First-principles data

Ti6O (P-31c), (0001) surface by r2SCAN → specific surface energy 2.13 J/m2
Ca$_{2}$LaZn intermetallic (I4/mmm), (100) face by r2SCAN+rVV10 → specific surface energy 0.78 J/m2